With RPBE at r2SCAN's lattice, we obtain for As on Ga's site next to Si on Ga's site in zinc-blende GaAs (space group F-43m) (charge +1, Cs symmetry, local vibrational mode: the highest of 3, mainly a stretch of As-Si) (remark: the cell may be too small) a harmonic wavenumber for a supercell of 64 lattice sites with single-k-point sampling of 394 cm-1.
Calculations on the fcc Ir(111) / one sheet of h-BN / fcc Ir(111) junction (listed from the bottom up, matched at 13:16:13 surface cells, strained by up to 1.2%, each crystal's close-packed rows turned from the last one's by 14° then 14°, the two leads twinned, taking the sheet's zigzag rows) with vdW-DF-cx (remark: the same calculation in r2SCAN missed its lab check; an idealized interface) yield a work of adhesion (between the lower Ir and the h-BN) of 0.57 J/m².
With PBEsol, we obtain for the band of the symmetric Si-Cl stretch of Cl bonded to Si (mixed with the skeletal bend at Si bonded to two Cl, O and Si; Si-Si stretch of Si bonded to three Cl and Si; the lower in wavenumber of 2 such; one mode per cell) at the reacting site after the step O-H* + Si2Cl6 → O-Si(SiCl3)Cl2* + HCl (SiCl3 = trichlorosilyl) on amorphous SiO₂ with 4.1 OH/nm² (computational cell 1.5 nm² in area) (remark: one small patch, and a learned potential made the glass; the product may have lower forms) an average length of the stretching bonds of 2.045 Å.
Calculations on S on Si's site in diamond cubic Si (space group Fd-3m) (charge +1, spin 1/2, about Td symmetry, nucleus: Si with 4 Si at 2.36 to 2.37 Å, 5.87 Å from the atom with the most spin, mean of 12 alike) with PBEsol on HSE06 geometries yield an integrated spin magnetization in the atom's Voronoi volume of 0.006 electrons.